SiGe (space group P-3m1) by GFN1-xTB (tight binding) → Voigt–Reuss–Hill shear modulus 37.25 GPa, E_Hill 96.39 GPa, elastic modulus C11 133.6 GPa, elastic modulus C12 56.05 GPa, elastic modulus C13 42.51 GPa, elastic modulus C33 152.0 GPa